Calculated properties

Compound; Method; Average frequency weighted by the Tl partial VDOS [cm^-1]; Average frequency weighted by the Sn partial VDOS [cm^-1]; Average frequency weighted by the As partial VDOS [cm^-1]; Average frequency weighted by the S partial VDOS [cm^-1]
erniggliite (SnTl2As2S6); r²SCAN+rVV10; 40; 134; 173; 221